Calculated properties

Within HISS+SOC, C26H10N4S4 (P-1) is found to have a theoretical band gap of 1.01 eV.